We ran HISS on an O vacancy near the interface of orthorhombic Hf0.5Zr0.5O2(100) on amorphous Al2O3 (2.1 Å into the orthorhombic Hf0.5Zr0.5O2 from interface 2, at a site bonded to 1 Hf + 2 Zr) (remark: one site in one model; a metastable level in HSE06; the same calculation in HSE06 missed its lab check) and found that its trap energy above the o-Hf<sub>0.5</sub>Zr<sub>0.5</sub>O<sub>2</sub> valence band maximum, 0/-1 transition is 5.91 eV and its trap energy above the o-Hf<sub>0.5</sub>Zr<sub>0.5</sub>O<sub>2</sub> valence band maximum, -1/-2 transition is 5.81 eV.

When an O vacancy with 2 N in place of 2 O beside it near the interface of orthorhombic Hf0.5Zr0.5O2(100) on amorphous SiO2 (0.7 Å beyond interface 1, inside orthorhombic Hf<sub>0.5</sub>Zr<sub>0.5</sub>O<sub>2</sub>) is calculated with hybrid DFT (HSE06) (remark: one site in one model; a metastable level; involves a charge at which two N have bonded as N2 or its anion; the defect moves or rebonds away from this site; includes a wider rearrangement of the stack; this method missed its lab check), the trap energy above the o-Hf<sub>0.5</sub>Zr<sub>0.5</sub>O<sub>2</sub> valence band maximum, +5/+4 transition is 1.35 eV, the trap energy above the o-Hf<sub>0.5</sub>Zr<sub>0.5</sub>O<sub>2</sub> valence band maximum, +3/+2 transition is 3.50 eV and the trap energy above the o-Hf<sub>0.5</sub>Zr<sub>0.5</sub>O<sub>2</sub> valence band maximum, +2/+1 transition is 4.16 eV.